With r2SCAN on HSE06 geometries, we obtain for a complex of a B monovacancy and interstitial H in BN in F4̄3m (charge -1, spin 1/2, about Cs symmetry, nucleus: B with 4 N at 1.49 to 1.60 Å, 3.06 Å from the atom with the most spin, mean of 2 alike) a boron-11 quadrupole coupling constant (QCC) of -1.10 MHz and a site spin magnetisation (Voronoi-cell integration) of -0.002 electrons.